compound & symmetry & theory & result \\
\hline
Rh3Zn5 & I4/mmm & r²SCAN & ρλ product along the least favorable axis 20.3 ×10⁻¹⁶ Ω m² \\
BiTiSe2 & P2/c & r²SCAN & ρλ product along the least favorable axis 26.4 ×10⁻¹⁶ Ω m² \\
Mn$_{3}$Pd$_{4}$Zn & I4/mmm, #139 & r²SCAN & ρλ product along the least favorable axis 67.6 ×10⁻¹⁶ Ω m² \\
Pd$_{3}$AgZn & C2/m, #12 & r²SCAN & ρλ product along the least favorable axis 19.0 ×10⁻¹⁶ Ω m² \\
Y5Ge4 & Cmce & r²SCAN & ρλ product along the least favorable axis 321 ×10⁻¹⁶ Ω m² \\
CmCuZnP$_{2}$ & P3m1, #156 & r²SCAN & ρλ product along the least favorable axis 263 ×10⁻¹⁶ Ω m²; transport spin polarization 100 % \\
Sc$_{7}$Sn$_{3}$N$_{2}$ & Cmmm, #65 & r²SCAN & ρλ product along the least favorable axis 29.5 ×10⁻¹⁶ Ω m²; transport spin polarization 9 % \\
AuSn$_{4}$Sb$_{2}$ & C2/m, #12 & r2SCAN+rVV10 & ρλ product along the least favorable axis 34.8 ×10⁻¹⁶ Ω m² \\
Ir$_{3}$Ga & I4/mmm, #139 & r²SCAN & ρλ product along the least favorable axis 32.7 ×10⁻¹⁶ Ω m² \\
SrMg$_{2}$Ag$_{4}$Zn & R$\bar{3}$m, #166 & r²SCAN & ρλ product along the least favorable axis 19.1 ×10⁻¹⁶ Ω m² \\
Zr3AuAl3Si2 & P-62m & r²SCAN & ρλ product along the least favorable axis 36.2 ×10⁻¹⁶ Ω m² \\
Zr$_{2}$CoRu & P4/mmm, #123 & r²SCAN & ρλ product along the least favorable axis 14.7 ×10⁻¹⁶ Ω m²; transport spin polarization 38 % \\